| Formula | Symmetry | System | Functional | Density of states within about 0.2 eV of the Fermi level [states/eV per atom] |
|---|---|---|---|---|
| L10 PdPt | P4/mmm | (101) surface, 13.5 Å film | r²SCAN+D3(BJ)-ATM | 1.815 |